[HSE06 hybrid DFT] interstitial C at the interfaces of SiO₂ with both polar surfaces of 4H-SiC, 0.6 Å into the amorphous SiO2 from interface 2, the C face, (000-1), of 4H-SiC against SiO2, bonded to 1 C + 2 O at charge +2, bonded to 1 C + 1 H + 1 O + 1 Si at charge -2 (remark: one site in one model; one charge is only metastable; includes a wider rearrangement of the stack; this method missed its lab check): vertical charge transition level (charge -1 to 0) above the valence-band maximum of 4H-SiC = 2.78 eV, lattice relaxation energy following the vertical -1 → 0 transition = 0.82 eV, ΔQ = (Σ mi ΔR_i²)^½ between charge states 0 and -1 = 2.5 amu^½ Å